Q: What does harmonic transition-state theory on optB88-vdW//rev-vdW-DF2 give for WF* + H* -> W* + HF* on tungsten(110) (remark: the same calculation in rev-vdW-DF2 missed its lab check on barriers; probably too high; only an estimate, as no saddle converged)?
A: The log10 k_fwd (s⁻¹ per site, unit coverages) at 200 °C is -10.9, the log10 k_fwd (s⁻¹ per site, unit coverages) at 300 °C is -6.2, the log10 k_fwd (s⁻¹ per site, unit coverages) at 400 °C is -2.9 and the log10 of the backward rate constant in site⁻¹ s⁻¹ at 300 °C and unit coverages is 12.9.

Task: estimate the harmonic transition-state theory on optB88-vdW//rev-vdW-DF2 result for the reaction Ni(CH2CHCH)* → Ni* + CH2CHCH* on Ni-terminated δ-Ni2Si(100) (axes b < a < c) (remark: the same calculation in rev-vdW-DF2 missed its lab check on barriers; the saddle has no imaginary mode on a rigid slab).
Answer: log10 k_fwd (s⁻¹) at 200 °C 9.1, log10 k_fwd (s⁻¹) at 300 °C 9.8, log10 k_fwd (s⁻¹) at 400 °C 10.3 and log10 of the backward rate constant in site⁻¹ s⁻¹ at 300 °C and unit coverages 10.3

Task: estimate the harmonic transition-state theory on rev-vdW-DF2 result for conversion of surface-bound cyclo[C(CC)CCC(CH)CHCH] to cyclo[C(C)CCC(CC)CHCH] by O adatoms, with OH* as co-product, on Ru(10-15) (remark: this method missed its lab check on barriers).
Answer: log10 k_fwd (s⁻¹ per site, unit coverages) at 200 °C -4.2, log10 k_fwd (s⁻¹ per site, unit coverages) at 300 °C -1.1, log10 k_fwd (s⁻¹ per site, unit coverages) at 400 °C 1.1 and log10 of the backward rate constant in site⁻¹ s⁻¹ at 300 °C and unit coverages 3.3

Q: What does harmonic transition-state theory on RPBE//rev-vdW-DF2 give for the elementary step cyclo[CH(SiH2)CHCHCHCH]* → c-C5H5* + SiH2* on the silicon-terminated tetragonal MoSi2(112) surface (remark: the surface itself rearranges; no saddle, as the path falls straight to the products)?
A: The log10 k_fwd (s⁻¹) at 200 °C is 8.5, the log10 k_fwd (s⁻¹) at 300 °C is 9.7, the log10 k_fwd (s⁻¹) at 400 °C is 10.6 and the log10 of the backward rate constant in site⁻¹ s⁻¹ at 300 °C and unit coverages is 9.0.

Q: What does harmonic transition-state theory on r2SCAN+rVV10//rev-vdW-DF2 give for the decomposition of surface-bound CHCCHCHCCH to surface-bound CHCCHCHCC and hydrogen adatom on Mo(111) (remark: the same calculation in rev-vdW-DF2 missed its lab check on barriers)?
A: The log10 k_fwd (s⁻¹) at 200 °C is 8.2, the log10 k_fwd (s⁻¹) at 300 °C is 9.1, the log10 k_fwd (s⁻¹) at 400 °C is 9.8, the log10 of the backward rate constant in site⁻¹ s⁻¹ at 300 °C and unit coverages is 5.3 and the log10 of the reaction probability per incident gas molecule at 300 °C is 0.0.

Q: What does harmonic transition-state theory on rev-vdW-DF2 give for the dissociation of adsorbed CH2OH into adsorbed CH2 and OH on the Si-terminated Mo3Si(110) surface (remark: this method missed its lab check on barriers)?
A: The log10 k_fwd (s⁻¹) at 200 °C is 8.4, the log10 k_fwd (s⁻¹) at 300 °C is 9.3, the log10 k_fwd (s⁻¹) at 400 °C is 9.8 and the log10 of the backward rate constant in site⁻¹ s⁻¹ at 300 °C and unit coverages is 1.1.

Q: What does harmonic transition-state theory on rev-vdW-DF2 give for the decomposition Al(CH3)2ClI* → Al(CH3)2Cl* + I* over Al-terminated γ-TiAl(110) (remark: this method missed its lab check on barriers)?
A: The log10 k_fwd (s⁻¹) at 200 °C is 6.9, the log10 k_fwd (s⁻¹) at 300 °C is 7.9, the log10 k_fwd (s⁻¹) at 400 °C is 8.6 and the log10 of the backward rate constant in site⁻¹ s⁻¹ at 300 °C and unit coverages is 6.6.

Task: estimate the harmonic transition-state theory on RPBE//rev-vdW-DF2 result for the reaction Al(Me-amd)(CH3)* → Al(CH3)* + Me-amd* on Rh(111) (Me-amd: N,N'-dimethylacetamidinate).
Answer: log10 k_fwd (s⁻¹) at 200 °C 11.6, log10 k_fwd (s⁻¹) at 300 °C 12.0, log10 k_fwd (s⁻¹) at 400 °C 12.3 and log10 of the backward rate constant in site⁻¹ s⁻¹ at 300 °C and unit coverages 9.1

Q: What does harmonic transition-state theory on optB88-vdW//rev-vdW-DF2 give for (CH3)3CNH2* → (CH3)3CNH* + H* on the Si-terminated tetragonal WSi2(112) surface (remark: the same calculation in rev-vdW-DF2 missed its lab check on barriers)?
A: The log10 k_fwd (s⁻¹) at 200 °C is 4.4, the log10 k_fwd (s⁻¹) at 300 °C is 5.9, the log10 k_fwd (s⁻¹) at 400 °C is 7.0, the log10 of the backward rate constant in site⁻¹ s⁻¹ at 300 °C and unit coverages is -0.4 and the log10 of the reaction probability per incident gas molecule at 300 °C is -0.1.

Task: estimate the harmonic transition-state theory on optB88-vdW//rev-vdW-DF2 result for the reaction CH3CH2CH2CH2* → CH3CH2CH2CH* + H* on Ni/Si-terminated NiSi(010) (axes b < a < c) (remark: the same calculation in rev-vdW-DF2 missed its lab check on barriers).
Answer: log10 k_fwd (s⁻¹) at 200 °C -0.4, log10 k_fwd (s⁻¹) at 300 °C 2.0, log10 k_fwd (s⁻¹) at 400 °C 3.7 and log10 of the backward rate constant in site⁻¹ s⁻¹ at 300 °C and unit coverages 0.9

Q: What does harmonic transition-state theory on r2SCAN+rVV10//rev-vdW-DF2 give for the reaction cyclo[CH2CH2CH2CH2CH]* → cyclo[CH2CH2CH2CHCH]* + H* on Al/Sc-terminated Al3Sc(111) (remark: the same calculation in rev-vdW-DF2 missed its lab check on barriers)?
A: The log10 k_fwd (s⁻¹) at 200 °C is 7.0, the log10 k_fwd (s⁻¹) at 300 °C is 8.1, the log10 k_fwd (s⁻¹) at 400 °C is 8.9 and the log10 of the backward rate constant in site⁻¹ s⁻¹ at 300 °C and unit coverages is 6.9.

Q: What does harmonic transition-state theory on rev-vdW-DF2 give for the dissociation of adsorbed SiHI into adsorbed SiI and adsorbed H on the Ru/Si-terminated (110) surface of CsCl-type RuSi (remark: this method missed its lab check on barriers)?
A: The log10 k_fwd (s⁻¹) at 200 °C is 10.5, the log10 k_fwd (s⁻¹) at 300 °C is 11.0, the log10 k_fwd (s⁻¹) at 400 °C is 11.4 and the log10 of the backward rate constant in site⁻¹ s⁻¹ at 300 °C and unit coverages is 10.5.

Q: What does harmonic transition-state theory on rev-vdW-DF2 give for the reaction Cu(dmap)* → Cu(CH3N(CH3)CH2C(CH3)O)* + H* on Cu(111) (dmap: 1-dimethylamino-2-propoxide) (remark: this method missed its lab check on barriers; the barrier may be too low, as DFT didn't follow the whole path)?
A: The log10 k_fwd (s⁻¹) at 200 °C is 2.1, the log10 k_fwd (s⁻¹) at 300 °C is 4.2, the log10 k_fwd (s⁻¹) at 400 °C is 5.7 and the log10 of the backward rate constant in site⁻¹ s⁻¹ at 300 °C and unit coverages is 4.6.

Task: estimate the harmonic transition-state theory on optB88-vdW//rev-vdW-DF2 result for the reaction CH2NH* → CH2* + NH* on Sc/Si-terminated ScSi(010) (axes c < a < b) (remark: the same calculation in rev-vdW-DF2 missed its lab check on barriers; the program warned about an electronic state).
Answer: log10 k_fwd (s⁻¹) at 200 °C -1.8, log10 k_fwd (s⁻¹) at 300 °C 0.8, log10 k_fwd (s⁻¹) at 400 °C 2.7, log10 of the backward rate constant in site⁻¹ s⁻¹ at 300 °C and unit coverages 0.5 and log10 of the reaction probability per incident gas molecule at 300 °C -0.4

Task: estimate the harmonic transition-state theory on optB88-vdW//rev-vdW-DF2 result for the reaction CHNH2* → NH2* + CH* on Ir(111) precovered with 9.7 F per nm² (1.03 nm² cell) (remark: the same calculation in rev-vdW-DF2 missed its lab check on clean surfaces' barriers).
Answer: log10 k_fwd (s⁻¹) at 200 °C -0.4, log10 k_fwd (s⁻¹) at 300 °C 2.1, log10 k_fwd (s⁻¹) at 400 °C 3.8 and log10 of the backward rate constant in site⁻¹ s⁻¹ at 300 °C and unit coverages 4.8

Q: What does harmonic transition-state theory on RPBE//rev-vdW-DF2 give for the reaction Ti(CH3CH(CH3)O)3(NH3)* → Ti(CH3CH(CH3)O)2(NH3)* + CH3CH(CH3)O* on N/Ti-terminated TiN(100)?
A: The log10 k_fwd (s⁻¹) at 200 °C is 0.2, the log10 k_fwd (s⁻¹) at 300 °C is 2.5, the log10 k_fwd (s⁻¹) at 400 °C is 4.0 and the log10 of the backward rate constant in site⁻¹ s⁻¹ at 300 °C and unit coverages is 2.4.